Formula; Space group; Case; Method; Density of states within about 0.2 eV of the Fermi energy [states/eV per atom]; ⟨v_F⟩ [10⁵ m/s]
La2Mg; I4/mmm, no. 139; P = 3 GPa; PBEsol; 1.074; 3.776